Calculated properties

formula & space group & system & theory & remark & isotropic ¹¹⁵In hyperfine coupling a [MHz] & axial ¹¹⁵In hyperfine coupling b (A∥ = a + 2b) [MHz] \\
\hline
IGZO & P2/m, #10 & Zn antisite on the In site, Ga and Zn ordered in rows, charge +1, spin 1, on the In site with 6 O at a mean 2.19 Å, about Cs symmetry, nucleus: In with 6 O at 2.14 to 2.22 Å, 2.19 Å from the atom with the most spin, mean of 2 alike & DD-PBE0 on HSE06 geometries & the isotropic part lacks core polarization & -113 & -2.12 \\
bixbyite indium(III) oxide & - & interstitial F complexed with interstitial H, charge +1, spin 1/2, about C1 symmetry, nucleus: In with 6 O at 2.10 to 2.22 Å, 2.22 Å from the atom with the most spin & HSE06 & the defect's images may have set the spin's place; the isotropic part lacks core polarization & -228 & 5.99 \\